Computed values

formula	symmetry	functional	remark	energy difference ΔE with respect to the P4/mmm phase [meV atom⁻¹]
PZT 50/50	P4mm, #99	rSCAN	doubtful: it includes the strain energy of another functional's geometry	-50.90
TiZrBa2O6	Fm-3m, #225	MACE-MPA-0 (machine-learned potential)	-	-17.45
WTi	Cmmm, #65	PET-OMat-S (machine-learned potential)	-	-160.3